DFT results

H₄Pb (C2/c, #15) by evGW0@PBEsol => theoretical band gap 6.17 eV
CoPt₇ (I4/mmm, #139) by PBEsol => lattice constant a 3.872 angstrom, lattice parameter c 15.52 angstrom, D_calc 20.33 g/cm3, average nearest-neighbor distance 2.701 angstrom, smallest first-neighbour distance of cobalt 2.689 angstrom, longest Co bond length in the first coordination shell 2.738 angstrom